Computed values

rhombohedral Al$_3$O$_3$N (space group R$\bar{3}$m), for T = 300 K / r²SCAN / a-axis κ$_{ph}$ within one 100 nm crystallite: 20 W/mK / intragrain lattice thermal conductivity along b for a grain size of 100 nm: 20 W/mK / phonon thermal conductivity in the c direction inside one 100 nm grain: 23 W/mK
tetragonal GaHg$_2$AgS$_4$ (space group I$\bar{4}$2m) / HSE06 with spin–orbit coupling / intrinsic thermopower at 900 K: -509 uV/K
tetragonal LaYAs$_2$O$_8$ (space group I$\bar{4}$) / r²SCAN / 1D u$_{rms}$(La) at 0 K: 0.032 angstrom / 1D u$_{rms}$(Y) at 0 K: 0.036 angstrom / 1D u$_{rms}$(As) at 0 K: 0.033 angstrom / 1D u$_{rms}$(O) at 0 K: 0.057 angstrom
monoclinic ZrLaBaN$_3$ (space group P2$_1$/m), for T = 300 K / r²SCAN / phonon thermal conductivity (κ$_{ph}$): 4.1 W/mK / κ$_L$ (isotopically pure): 4.1 W/mK / lattice thermal conductivity including grain-boundary scattering (100 nm grains): 3.1 W/mK / phonon thermal diffusivity: 2.1 mm²/s / C$_V$: 2.00 MJ/(m³ K) / heat-capacity-weighted anharmonic phonon linewidth as a percentage of frequency: 3.1
AgNiAuO4 (space group Imma) / r²SCAN+U / magnetic moment per atom: 0.2 μ_B/atom
Ba2YAuO6 (space group Fm-3m) / r²SCAN / mean vibrational wavenumber of the Ba sublattice: 98 cm⁻¹ / mean vibrational wavenumber of the Y sublattice: 208 cm⁻¹ / mean vibrational wavenumber of the Au sublattice: 211 cm⁻¹ / mean vibrational wavenumber of the O sublattice: 386 cm⁻¹
tetragonal MgAgPO$_4$ (space group I$\bar{4}$) / r²SCAN (remark: signs depend on the cell's orientation) / Pockels tensor component r$_{13}$: 3.08 pm/V / Pockels tensor component r$_{51}$: 2.32 pm/V / Pockels tensor component r$_{63}$: -0.66 pm/V / Pockels tensor component r$_{41}$: -0.53 pm/V
triclinic AgPdBF$_6$ (space group P1) / r²SCAN (remark: signs depend on the cell's orientation) / ionic contribution to the Pockels coefficient r$_{22}$: -12.9 pm/V / ionic contribution to the Pockels coefficient r$_{42}$: 5.84 pm/V / ionic contribution to the Pockels coefficient r$_{12}$: -8.48 pm/V / ionic contribution to the Pockels coefficient r$_{51}$: 1.50 pm/V / ionic contribution to the Pockels coefficient r$_{11}$: 0.14 pm/V / ionic contribution to the Pockels coefficient r$_{62}$: 1.25 pm/V
TaW (space group P21/m) / PBEsol with spin–orbit coupling / SC gap: 0.025 meV / superconducting London penetration depth: 32 nm / ξ: 4100 nm / γ (with electron-phonon mass enhancement): 4.9 mJ/(K² mol of formula units) / spin-summed density of states at the Fermi energy: 0.76 per eV per atom / plasma energy ħω_p: 7.3 eV
orthorhombic MgBaH$_4$ (space group Cmcm) / r²SCAN / frequency of the strongest IR mode: 625 cm⁻¹ / maximum IR mode intensity: 2954 km/mol / sum of IR intensities: 13071 km/mol / highest polar longitudinal optical phonon frequency: 1488 cm⁻¹
monoclinic ScY$_5$N$_6$ (space group C2/m), for T = 300 K / r²SCAN / median free path of the heat carriers: 34 nm / median heat-carrier speed: 4.0 km/s / median phonon lifetime (heat-carrying modes): 6.9 ps
monoclinic TeSe$_2$ (space group C2) / r²SCAN+rVV10 / avg. on-site spring constant k of Te: 90 N/m / avg. on-site spring constant k of Se: 88 N/m
cubic ZrMnBa$_2$O$_6$ (space group Fm$\bar{3}$m), for T = 300 K / r²SCAN+U / phonon frequency at 50% of cumulative κ$_{lat}$ (grain size 100 nm): 110 cm⁻¹ / phonon frequency at 90% of cumulative κ$_{lat}$ (grain size 100 nm): 335 cm⁻¹
cubic GaMg$_2$Li (space group Fm$\bar{3}$m) / HSE06 with spin–orbit coupling / intrinsic carrier concentration n$_i$ at T = 300 K: 1.2e+21 cm^-3 / intrinsic carrier concentration n$_i$ at T = 600 K: 1.2e+21 cm^-3 / intrinsic carrier concentration n$_i$ at T = 900 K: 1.3e+21 cm^-3
Li2TaNbO4 (space group P-6m2), at 300 K / r²SCAN / a-axis κ$_{ph}$ within one 100 nm crystallite: 22 W/mK / intragrain lattice thermal conductivity along b for a grain size of 100 nm: 22 W/mK / phonon thermal conductivity in the c direction inside one 100 nm grain: 2.0 W/mK
rhombohedral Be$_2$SiO$_4$ (beryllium orthosilicate) (space group R$\bar{3}$), conduction electrons / r²SCAN with spin–orbit coupling / thermopower at 900 K for a doping level of 1e+18 cm⁻³: -551 uV/K / thermopower at 900 K for a doping level of 1e+19 cm⁻³: -354 uV/K / thermopower at 900 K for a doping level of 1e+20 cm⁻³: -169 uV/K